Computed values

[DD-r²SCAN] wurtzite aluminum nitride (P6_3mc), defect pair of B at the Al position and a N vacancy, net spin 1 μB at charge -2 and 0 μB at charge -3, in a metastable form at charge -2 (remark: it has rearranged away from the named sites; one charge is never the lowest (negative U); the same atoms are lower as another defect; such values missed their lab check): 0 K emission peak width (FWHM) for capture of a VBM hole by the -3 charge state = 0.52 eV